With r2SCAN+SOC, we obtain for CaFe2Al3 (P4/mmm) a net moment of 0.76 μB per atom.